Task: estimate the r2SCAN+U result for hollandite-type MnO2.
Answer: net magnetic moment μ 0.00 μ_B/atom

Task: estimate the r2SCAN+rVV10 result for Cs2LiBr3 in Cmcm.
Answer: net magnetic moment μ 0.00 μ_B/atom

Q: What does DFT-r2SCAN give for ZnGaAlS4 in I-4?
A: The net magnetic moment μ is 0.00 μ_B/atom.

Q: What does DFT-PBEsol give for NbCoB2 in Pnma?
A: The net magnetic moment μ is 0.00 μ_B/atom.